orthorhombic InIr$_{2}$RhMg$_{2}$Y$_{3}$ (010) (space group Amm2), top layer Y, then Ir / DFT-r2SCAN / WF: 3.08 eV
hexagonal SnCuSm (0001) (space group P6$_{3}$mc), top layer Cu, then Sn / DFT-r2SCAN / WF: 4.92 eV
TlCu6S4 (space group I4/mmm), (102) surface, ending in TlCu2 over S / DFT-r2SCAN / WF: 4.53 eV
tetragonal Ga$_{6}$PdLa (001) (space group P4/mmm), top layer La, then Ga / DFT-r2SCAN / WF: 2.53 eV
spinel Co$_{2}$NiS$_{4}$ (111), top layer Ni, then 3 S / DFT-r2SCAN / WF: 5.50 eV
tetragonal Ga$_{2}$CuTi (100) (space group P4/mmm), top layer TiGa, then CuGa / DFT-r2SCAN / WF: 4.10 eV
hexagonal TlZnSm (11-21) (space group P6$_{3}$/mmc), top layer half a plane of Sm, then ZnTl / DFT-r2SCAN / WF: 3.70 eV
NbSe3 (space group P21/m), (001) surface, ending in Se over Se and Se / r²SCAN+rVV10 / WF: 5.32 eV
orthorhombic Pd$_{4}$La$_{3}$Si$_{4}$ (100) (space group Immm), top layer Pd4La3Si4, then Pd4La3Si4 / DFT-r2SCAN / WF: 3.71 eV
BaSr3Ir (space group P21), (101) surface, ending in Sr over Sr / r²SCAN+rVV10 / WF: 2.61 eV
CaMgPt2Si2 (space group P-3m1), (10-10) surface, ending in half a plane of CaMg over PtSi / DFT-r2SCAN / WF: 3.26 eV
hexagonal CuHoSi (10-10) (space group P6$_{3}$/mmc), top layer CuSi, then CuSi / DFT-r2SCAN / WF: 4.69 eV
hexagonal Mg$_{17}$Sr$_{2}$ (10-11) (space group P6$_{3}$/mmc), top layer 3 Mg, then Sr / DFT-r2SCAN / WF: 3.45 eV
cubic Ti$_{7}$SiN$_{8}$ (311) (space group Fm-3m), top layer 2 N (out of 3 N), then 4 Ti / DFT-r2SCAN / WF: 3.69 eV
Ba2InGaO5 (space group Imma), (130) surface, ending in half a plane of Ga over O / DFT-r2SCAN / WF: 4.58 eV
hexagonal InRhSm (11-21) (space group P-62m), top layer 2 Rh, then 2 Sm / DFT-r2SCAN / WF: 3.54 eV